DFT results

crystal  theory  result
cubic BeS(110)/tetragonal AlInP2(100) [zincblende (110)]  r2SCAN+rVV10  ideal work of separation (W_sep) 0.334 J/m²; shortest interatomic distance across the interface 2.16 Å; dipole-induced potential shift at the interface -0.390 eV
fcc Pd(111)/B2 HoRh(100), fit 4  r2SCAN+rVV10  ideal work of separation (W_sep) 4.45 J/m²; shortest interatomic distance across the interface 2.57 Å; Φ(Pd) − Φ(HoRh) 1.68 eV